DFT results

Compound & Functional & Remark & ΔE$_{v}$ (film relative to the substrate) [eV] & ΔE$_{c}$ (film relative to the substrate) [eV] & observed \\
\hline
P4mm PbTiO3(100) on I-4 Hg2GeSe4(001) & r²SCAN+rVV10 with HSE06 band edges & - & -0.111 & 1.63 & - \\
Li$_{3}$N(10-10)/GaP(110) heterojunction & r²SCAN+rVV10 with HSE06 band edges & - & 0.855 & 0.649 & - \\
Na$_{2}$PtO$_{2}$(001)/ZnSe(110) heterojunction & r²SCAN+rVV10 with HSE06 band edges & - & 1.75 & 2.60 & - \\
P63mc MgTe(10-10) on Pnnm In4Te3(100) & r²SCAN+rVV10 with HSE06 band edges & - & -1.33 & 1.31 & - \\
WSe$_{2}$(0001)/cubic CdS(110) heterojunction & r²SCAN+rVV10 with HSE06 band edges & - & 1.24 & 0.545 & the interface of WSe2 with CdS (wurtzite): valence band offset 0.6 eV (WSe2's edge is the higher, textured CdS(0001) film on WSe2(0001), photoemission) \\
rhombohedral GeTe(11-20)/CuAlS$_{2}$(110) heterojunction & r²SCAN+rVV10 with HSE06 band edges & - & 1.05 & -1.38 & - \\
Mg$_{3}$P$_{2}$(100)/Ge(100) heterojunction & r²SCAN+rVV10 with HSE06 band edges & - & -1.32 & 0.244 & - \\
Cu$_{3}$VSe$_{4}$(110)/CaPtF$_{6}$(01-12) heterojunction & r²SCAN+rVV10 with HSE06 band edges & - & 3.45 & 0.496 & - \\
Pnma GdScO3(001) on P42/mnm SnO2(100) & r²SCAN+rVV10 with HSE06 band edges & 4f levels left out & -0.145 & 3.28 & - \\
KNbO$_{3}$(010)/Si(100) heterojunction & r²SCAN+rVV10 with HSE06 band edges & - & -3.15 & -0.975 & - \\
ZnIn$_{2}$Te$_{4}$(100)/FeGa$_{3}$(001) heterojunction & r²SCAN+rVV10 with HSE06 band edges & - & -0.000794 & 0.524 & - \\
Fm-3m LiBr(100) on Fd-3m Si(100), fit 2 & r²SCAN+rVV10 with HSE06 band edges & - & -2.92 & 2.10 & - \\